Calculated properties

With PBEsol, we obtain for Zr3N4(0001) (R-3m) an ionization energy of 5.3 eV. With r2SCAN+rVV10, we obtain for CdBe4Te5(100) (Imm2) an ionization energy of 5.6 eV. Calculations on the (211) surface of PbCu2O4 (I41/a) with r2SCAN+U yield an ionization energy of 5.8 eV. Calculations on Sr2ZrSiO6(311) (Fm-3m) with r2SCAN yield an ionization energy of 5.4 eV. With r2SCAN, we obtain for LiYSnWO6(001) (P2_1) an ionization energy of 5.2 eV. Calculations on the (310) surface of B4AsP3 (P-43m) with r2SCAN+rVV10 yield an ionization energy of 5.7 eV. Calculations on CuZnSi3N5(101) (P2_1) with r2SCAN yield an ionization energy of 5.0 eV. Calculations on ordered La2Te1.5S1.5(130) (Pmc2_1) with r2SCAN+rVV10 yield an ionization energy of 4.5 eV. With r2SCAN+U, we obtain for Mn2Sc3AlO8(100) (P4_332) an ionization energy of 4.8 eV. With r2SCAN, we obtain for AgCr2F7(010) (Pnma) an ionization energy of 5.6 eV. Calculations on the (0001) surface of Al2GeSe4 (P-3m1) with r2SCAN+D4 yield an ionization energy of 4.7 eV. Calculations on zincblende ScP(110) with r2SCAN+rVV10 yield an ionization energy of 4.9 eV. With r2SCAN, we obtain for MgTe(100) (P4_2/mnm) an ionization energy of 6.2 eV. With r2SCAN+rVV10, we obtain for the (10-1) surface of LiZn10GaGe8Se16S12 (C2) an ionization energy of 5.3 eV. With r2SCAN+rVV10, we obtain for the (11-20) surface of La3AsSe3 (R3c) an ionization energy of 4.8 eV. With r2SCAN, we obtain for beta-HfNBr(0001) (R-3m) an ionization energy of 6.5 eV. Calculations on Cs2SnTe3(11-1) (C2/m) with r2SCAN yield an ionization energy of 4.5 eV. With r2SCAN, we obtain for Cs3GdSc2O6(001) (C2/m) an ionization energy of 1.7 eV. Calculations on the (130) surface of ThHf2N4 (Cmcm) with r2SCAN yield an ionization energy of 3.4 eV. Calculations on BaSrPdTiO6(110) (F-43m) with r2SCAN+rVV10 yield an ionization energy of 6.1 eV. With r2SCAN+rVV10, we obtain for ordered SnSe0.5S0.5(100) (P2_1/m) an ionization energy of 4.5 eV. Calculations on La2ScAlO6(112) (P2_1/c) with r2SCAN yield an ionization energy of 6.1 eV. Calculations on Rb2CeS3(10-1) (C2/m) with r2SCAN+rVV10 yield an ionization energy of 4.8 eV. With r2SCAN, we obtain for LiVO2(0001) (P6_3/mmc) an ionization energy of 1.4 eV. With r2SCAN+rVV10, we obtain for Ca3Sn2Se5(110) (I4/mmm) an ionization energy of 4.2 eV. Calculations on W6PoSe5S6(001) (C2/m) with r2SCAN+D4 yield an ionization energy of 4.7 eV. Calculations on Na3ScF6(111) (Ia-3) with r2SCAN+rVV10 yield an ionization energy of 8.4 eV. With r2SCAN, we obtain for ordered Ga0.25Al0.75Sb(102) (I-42m) an ionization energy of 5.0 eV. Calculations on the (0001) surface of CsScZr2N4 (P63/mmc) with r2SCAN+rVV10 yield an ionization energy of 1.2 eV. Calculations on TiGe2O6(001) (C2) with r2SCAN yield an ionization energy of 8.6 eV. With r2SCAN, we obtain for ZnGa2GeP4(102) (I-42m) an ionization energy of 5.5 eV. Calculations on KNiVS4(001) (P4_2/mnm) (no spin) with r2SCAN+U+rVV10 yield an ionization energy of 4.4 eV.